Calculated properties

## N on O's site near the interface of amorphous Al2O3 on amorphous InGa3Zn2O8, 0.2 Å into the amorphous InGa3Zn2O8 from interface 1, at a site bonded to 1 Al + 1 Ga + 1 Zn
HISS results
remark: one site in one model; the glass itself may hold the carrier; includes a wider rearrangement of the stack; not converged with the cell's size; the same calculation in HSE06 missed its lab check
(+2/0) charge transition level above the a-InGa<sub>3</sub>Zn<sub>2</sub>O<sub>8</sub> VBM: 2.84 eV